Computed values

Crystal  Space group  System  Functional  Ionization potential (IP) [eV]
Bi2O2S  I4/mmm  (100) surface, 7.6 Å film  DFT-PBE  4.91
ordered Hf0.75Zr0.25Se2  P-3m1, #164  isolated sheet, 2 layers  HSE06@PBE  5.89
anhydrite II (calcium sulfate)  -  (001) surface, 10.5 Å film  DFT-HSE06  8.33
(110) chalcopyrite copper gallium diselenide surface  -  4.0 Å film  DFT (LDA)  5.84